First-principles data

DFT (r2SCAN) gives Mg2In6Ga in C2/m a ΔE_f of 0.0 eV per atom.

r²SCAN+rVV10 predicts that C14H12O3 in P-1 has a density-of-states mass of conduction electrons of 4.1 m0, a 300 K effective density of conduction-band states N_C of 2.1e+20 per cm³, an energy separation between the two lowest conduction bands of 0.20 eV, a hole effective mass m_h* of 10 m0, a density-of-states mass m_d* for holes of 6.8 m0 and a valence band effective density of states N_v at 300 K of 4.4e+20 per cm³.

DFT (r2SCAN) predicts that YSe3O9 in Cc has a calculated band gap E_g of 1.0 eV.

r²SCAN+rVV10 gives CeNp2S6Tl3 in #12 a shortest Np–S bond length of 2.81 angstrom, a shortest Ce–S bond length of 2.85 angstrom and a shortest Tl–S bond length of 3.22 angstrom.

DFT (r2SCAN) gives N3RuSr in #10 an unscreened Drude plasma energy of 2.71 eV, a minimum Drude plasma frequency over polarization directions of 1.47 eV, a position of the lowest plasmon resonance of 10.73 eV, a −ε′/ε″ (633 nm) of 0.11, a total solar absorptance of an opaque surface of 53 % and a visible light transmittance of a 10 nm film of 32 %.

DFT (r2SCAN) gives C3Ce2Mo2 in #12 an unscreened Drude plasma energy of 2.26 eV, a minimum Drude plasma frequency over polarization directions of 1.80 eV, a position of the lowest plasmon resonance of 16.72 eV, a total solar absorptance of an opaque surface of 47 %, a visible light transmittance of a 10 nm film of 26 % and a spectral width of the hyperbolic regime of 0.00 eV.

DFT (r2SCAN) gives FeNbV in #74 a logarithmic volume derivative of the magnetic moment of 3.57 and a hydrostatic bulk modulus of 173 GPa.

DFT (r2SCAN) gives InSc2Zn in #123 a magnitude of the Zn quadrupole coupling constant of 3.04 MHz, a highest nuclear quadrupole resonance frequency of zinc of 0.911 MHz, a V_zz(In) of 2.25 ×10²¹ V/m², a (V_xx − V_yy)/V_zz at the In site of 0.00, a magnitude of the In quadrupole coupling constant of 42.0 MHz and a highest nuclear quadrupole resonance frequency of indium of 7.01 MHz.

r²SCAN+U predicts that CrP4O11 in P-1 has a net magnetic moment μ of 0.2 μ_B/atom.

DFT (r2SCAN) gives Co2Rh3Ir4 in C2/m a bulk resistivity times mean free path along the axis where the product is largest of 18.6 ×10⁻¹⁶ Ω m².

hybrid DFT (HSE06) gives Br2CsF2K in #107 a calculated band gap E_g of 3.5 eV.

DFT (r2SCAN) predicts that Cl2FNNd2 in #72 has an average Bader volume of Nd of 18.0 Å3, an average Bader volume of N of 14.2 Å3, an average Bader volume of Cl of 26.7 Å3 and an average Bader volume of F of 12.4 Å3.